silicon-I, O–N defect pair (O<sub>i</sub>–N<sub>Si</sub>), charge +1, Cs symmetry, local vibrational mode: the 2nd highest of 3
functional: PBEsol at r2SCAN's lattice
harmonic wavenumber for a supercell of 64 lattice sites with single-k-point sampling: 620 1/cm

Al/W co-doped tetragonal ZrO<sub>2</sub> (P42/nmc) with 6.25% Al and 3.12% W on the cation sites, stress-free, one quasi-random Zr29Al2WO64 cell
functional: r2SCAN+rVV10
remark: the tetragonal cell is distorted, and is tetragonal only on average
average Z*<sub>Born</sub>(Al): 3.25 e
average Z*<sub>Born</sub>(Zr): 5.38 e
average Z*<sub>Born</sub>(W): 6.92 e
average Z*<sub>Born</sub>(O): -2.65 e

atomic Cl adsorbed on amorphous Si2N2O with 1.7 NH2, 3.4 OH and 3.4 NH per nm², coverage 0.85 per nm²
functional: rev-vdW-DF2//r2SCAN+rVV10
remark: not checked against measurements; one small patch, and a learned potential made the glass; the surface is metastable, as it has a lower form
ΔE<sub>ads</sub> (negative means binding): -1.38 eV
adsorption energy referenced to half a gas-phase Cl<sub>2</sub> molecule: 0.04 eV

a Si dangling bond (backed by two N and one O) near the interface of Si2N2O on Si(001), 3.4 Å into the amorphous Si2N2O from interface 2, total charge 0, reaction: Si-H + H2O → Si-OH + H2
functional: r2SCAN + transition-state theory with a kT/h prefactor
remark: one path at one site in one model; not checked against measurements
log10 k<sub>f</sub> (k<sub>f</sub> in s⁻¹, ZPE-corrected) at 125 °C: -7.5
log10 k<sub>f</sub> (k<sub>f</sub> in s⁻¹, ZPE-corrected) at 400 °C: 1.0
log10 of the ZPE-corrected reverse rate constant in s⁻¹ at 125 °C: -16.8
log10 of the ZPE-corrected reverse rate constant in s⁻¹ at 400 °C: -4.4